WC predicts that NbTi2Mo5 in I4/mmm, No. 139 has a calculated band-gap energy of 0.00 eV.

HSE06 predicts that Cs2ThBr5I in I4mm, No. 107 has a calculated band-gap energy of 4.86 eV.